Calculated properties

formula	symmetry	system	method	shortest Mo–S bond length at peak stress among bonds present in the unstrained crystal [Å]	max. Mo-S interatomic distance at max. stress (zero-strain neighbor list) [Å]
hexagonal molybdenum(IV) sulfide	P6<sub>3</sub>/mmc	2H polytype, in shear on (0001) along [2-1-10], other stresses relaxed	r2SCAN+rVV10	2.4	2.41